DFT results

scalar-relativistic LDA predicts that an isolated pair of neutral B and Mo atoms (lowest electronic state found, spin-unrestricted) (remark: unlike r2SCAN's) has an excess of α over β electrons at an interatomic distance of 0.9 Å of 1, an excess of α over β electrons at an interatomic distance of 1.2 Å of 1 and an excess of α over β electrons at an interatomic distance of 1.6 Å of 1.
DFT (r2SCAN) gives the point defect C<sub>i</sub> in Al<sub>3</sub>Sc (scandium trialuminide) (space group Pm-3m, no. 221) a point-defect relaxation volume from a 216-site supercell calculation of 7.8 Å^3, a shortest defect–Al distance of 2.03 angstrom and a Bader charge on the C point-defect atom of -3.26 e.
ωB97M-V//ωB97X-D3(BJ) predicts that gaseous BCl2(OSiMe3) (name: dichloro(trimethylsiloxy)borane) has a C 2p AO contribution to the ionized MO (vertical ionization) of 51 %, an O 2p AO contribution to the ionized MO (vertical ionization) of 18 %, a Si 3p AO contribution to the ionized MO (vertical ionization) of 10 %, a Cl 3p AO contribution to the ionized MO (vertical ionization) of 10 %, a H 1s AO contribution to the ionized MO (vertical ionization) of 6 % and a r.m.s. radius of the orbital that loses an electron on vertical ionisation of 2.2 angstrom.
PBE0-D3(BJ)/SMD//B3LYP-D4 predicts that the breaking of the Ga-As bond in a cluster model of GaAs, GaCl<sub>2</sub>(H<sub>2</sub>O)-AsH<sub>2</sub>, on reaction with OH⁻ in the aqueous phase (hydrolysis reaction, 3 additional explicit waters, etchant concentration 1 mol/L) (remark: this method missed its lab check; the metal has fewer neighbors than in many solids, so may react far more easily than its film; the metal may hold too few waters; ωB97M-V's barriers on metals are below measured ones) has a largest free energy barrier at 25 °C measured from the reactants or any preceding minimum of 110.4 kJ mol⁻¹ and a lg(k/s⁻¹) per bond from Eyring theory at 25 °C and c(etchant) = 1 mol/L of -6.6.
harmonic transition-state theory on r2SCAN+rVV10//rev-vdW-DF2 gives the reaction Ru(EtCp)(dmpd)* → Ru(EtCp)* + dmpd* on Ru(10-11) (dmpd: 2,4-dimethylpentadienyl) (remark: the same calculation in rev-vdW-DF2 missed its lab check on barriers; the path may rise further; only an estimate, as no saddle converged) a log10 of the forward rate coefficient in s⁻¹ at 200 °C of 8.8, a log10 of the forward rate coefficient in s⁻¹ at 300 °C of 9.5, a log10 of the forward rate coefficient in s⁻¹ at 400 °C of 10.0, a log10 of the reverse rate constant in s⁻¹ at 300 °C, per site at unit coverages of -22.7 and a log10 of the reaction probability per gas-surface collision at 300 °C of 0.0.
r2SCAN on r2SCAN+rVV10 geometries gives intact adsorbed RuO4 on clean (110) surface of molybdenum (adsorbed at an areal density of 0.89/nm²) (remark: partly dissociated, with a bond stretched by over 18%; at best metastable, as a reacted form is lower) an electron work function (EWF) with adsorbate of 4.94 eV.
LC-ωPBE-D3(BJ)/SMD//B3LYP-D4 predicts that the breaking of the Si-Ge bond in a cluster model of SiGe, SiF<sub>3</sub>-GeH<sub>3</sub>, on reaction with OH⁻ in the aqueous phase (extra explicit waters: 3, etchant: 1 M, mechanism: associative) (remark: this method missed its lab check; the change with temperature is unreliable; ωB97M-V's barriers for Ge and SiGe are far above those from measured etch rates) has a lg(k/s⁻¹) per bond from Eyring theory at 80 °C and c(etchant) = 1 mol/L of 1.7.
ωB97X-D3(BJ) predicts that gaseous AlMe(NEtMe) (name: (ethylmethylamido)(methyl)aluminium) has an aluminum–carbon distance (centre to ligand) of 1.972 angstrom, an interatomic distance d(Al-N) of 1.789 angstrom and a ∠C–Al–N of 117 °.
ωB97M-V/SMD//B3LYP-D4 gives the third intermediate in the aqueous cleavage of the Si-O bond of Si(OH)3-OAl(OH)2(H2O) (a cluster model of a silicate of Al) by HF (3 further explicit waters, etchant at 1 mol/L, associative path; at this point: adduct) a WBI of the Si–O bond to the leaving group of 0.57, an IAO charge on the central Si atom of 1.94 e, an IAO atomic charge on the departing O atom of -0.88 e and a WBI of the newly formed Si–F bond of 0.53.
RPBE//r2SCAN+rVV10 predicts that the reaction Mg(hfac)* + F* → Mg vacancy + MgF(hfac)(g) at a top Mg atom (originally bonded to 5 F) on MgF2(110) (1.58 nm² cell) (remark: not checked against measurements) has a desorption energy (E<sub>des</sub>) of the etch product of 3.02 eV.
B3LYP-D4/C-PCM gives Ga-O bond breaking by H2O in the water-solvated GaF<sub>2</sub>(H<sub>2</sub>O)-OGa(OH)<sub>2</sub>(H<sub>2</sub>O) cluster model of Ga<sub>2</sub>O<sub>3</sub> (hydrolysis in pure H₂O, 3 explicit waters in addition to the reactants) (remark: this method missed its lab check; the metal has fewer neighbors than in many solids, so may react far more easily than its film; the metal may hold too few waters; ωB97M-V's barriers on metals are below measured ones; forms with a further bridge, which can be much lower, were left out) a Gibbs free energy rise ΔG (25 °C, between the two barrier-defining points of ωB97M-V) of 35.4 kJ mol⁻¹.
ωB97X-D3(BJ) predicts that gaseous SiCl3(OAc)⁺ (doublet, cation of: (acetato)trichlorosilane) has a zero-point energy of 1.567 eV.
HSE06 ΔSCF gives an O atom (bonded to 2 Si at 1.61 to 1.63 Å with an angle of 144°; 3.9 Å from the defect's centre; 1.8 Å into the amorphous SiO2 from the interface) at a Si dangling bond (backed by three Si, a model of the Pb1 centre) with N in place of the Si (charge 0; 1.2 Å into the Si from the interface) in a stack of SiO2 on Si(001) (remark: atoms' shifts narrowly missed their lab check; one small model of the interface) an O 1s CLS vs. the same atom with the defect absent of -0.05 eV.
LAK on r2SCAN geometries gives SiGe (space group F-43m) doped with Al to 1.5×10²¹ cm⁻³ (6.25% substitution of Ge) (ordered alloy, neutral dopants in a periodic supercell, undoped r2SCAN lattice parameters, without SOC) (remark: not checked against measurements) an ε<sub>v</sub> − ε<sub>F</sub> for the undoped host with a jellium background at matched hole concentration of 0.440 eV.
B2GP-PLYP-D3(BJ)//ωB97X-D3(BJ) gives gaseous InH2(NEtMe) (name: (ethylmethylamido)dihydridoindium) (remark: not checked against measurements) a vertical ionization potential of 7.83 eV, a first adiabatic ionization energy of 7.30 eV, an electron affinity E(optimized neutral) − E(optimized anion) of 0.39 eV and a vertical detachment energy of the anion of 1.14 eV.
PBEsol + Landauer transport predicts that the Σ57 (227)[1-10] symmetric tilt grain boundary in CsCl-type IrAl (remark: the same calculation in r2SCAN missed its lab check on pure metals' clean boundaries; may not be converged) has an area-normalized resistance of 6.82 fΩ m², a mean reflection coefficient for electrons of 69.3 % and a Landauer conductance divided by cross-sectional area of 0.1015 ×10¹⁵ S/m².
PBEsol (partly with r2SCAN force constants) + T-matrix and Boltzmann transport predicts that Mo on Ga's site in zinc-blende GaP (space group F-43m) (charge -1, no free-carrier scattering, 1e20 defects/cm³, 300 K, relaxation-time approximation) (remark: the same calculation in r2SCAN missed its lab check on dopants that give free carriers; the defect's scattering is probably a little low; from a small supercell, whose images affect the defect strongly) has a phonon frequency at 50% thermal conductivity accumulation of 1.8 THz and a MFP below which phonons contribute 50% of the lattice thermal conductivity of 690 nm.
PBEsol on rescaled r2SCAN geometries gives a freestanding 1.82-nm-thick (110)-oriented thin film of WSi<sub>2</sub> (tungsten disilicide) (space group I4/mmm, no. 139) (8-layer slab) a density of states at the Fermi level of 0.437 states/(eV atom).
PBE0-D3(BJ) predicts that the gas-phase reaction ZnHI → ZnI + H has an initial-state Zn-H bond length for the ligand that is lost of 1.514 angstrom, a total Wiberg-Mayer bond index to the leaving ligand of 0.61, a relaxed bond stiffness (inverse compliance) of the bond being cleaved of 232 N/m, a net Bader charge on the leaving group in the reactant of -0.30 e and an electronic bond dissociation energy without fragment relaxation of 321 kJ mol⁻¹.
r2SCAN + Landauer transport predicts that the fcc Rh(111) / δ-Ni2Si(010) junction (written bottom/top, 11:2 surface unit cells matched, mismatch strain up to 1.7%, each crystal twisted by 1° from the previous one (close-packed rows)) (remark: this method missed its lab check on sharp joins of pure metals; an idealized interface; it has moments that may be an artifact) has an area-normalized resistance of 1.09 fΩ m², a mean probability of electron backscattering into the lower Rh for incidence from that side of 78.0 %, a R̄ (incident from the upper Ni<sub>2</sub>Si) of 27.9 % and a Landauer conductance divided by cross-sectional area of 0.4875 ×10¹⁵ S/m².
HSE06 on r2SCAN geometries predicts that an O atom (neighbours Ga at 1.92 Å (which has 5 O), Ga at 1.94 Å (6 O), Ga at 1.96 Å (5 O); 3.09 Å from the defect) at an O vacancy holding one H (charge +1; as H on metal; the missing O was bonded to 3 Ga; nearest metals Ga at 1.7 Å, Ga at 1.8 Å, Ga at 2.4 Å, Ga at 3.0 Å and Ga at 3.1 Å) in a-Ga<sub>2</sub>O<sub>3</sub> (remark: such values missed their lab check; a learned potential made the glass; includes a lasting rearrangement of the glass) has a ¹⁷O quadrupolar coupling constant C_Q of -4.46 MHz and an EFG asymmetry parameter η of 0.83.
LAK on r2SCAN geometries predicts that an O atom (bonded to 2 In and 2 Zn; 3.47 Å from the defect) at an O vacancy (charge +2; the missing O was bonded to 2 Ga and 1 Zn; nearest metals Ga at 1.9 Å, Zn at 1.9 Å, Ga at 2.0 Å, Zn at 3.2 Å and Zn at 3.3 Å) in non-crystalline InGaZnO<sub>4</sub> formed by cooling at 3 kelvin per picosecond (remark: such values missed their lab check; a learned potential made the glass) has a ¹⁷O quadrupolar coupling constant C_Q of -2.31 MHz.
LAK predicts that Hf2Ni2Sn (space group P42/mnm) (r2SCAN structure) has a ρλ along the a axis at constant λ of 35.3 ×10⁻¹⁶ Ω m², a (ρ₀λ)_c, constant mean free path of 22.8 ×10⁻¹⁶ Ω m² and a resistivity-mean free path product ρλ in the constant-λ approximation (from the orientationally averaged conductivity) of 29.8 ×10⁻¹⁶ Ω m².
CCSD(T)//ωB97X-D3(BJ) predicts that the gas-phase dissociative electron attachment e⁻ + ZrCl(OH)3 → Zr(OH)3 + Cl⁻ (remark: not checked against measurements) has a reaction threshold energy from thermochemistry at 0 K of 1.60 eV.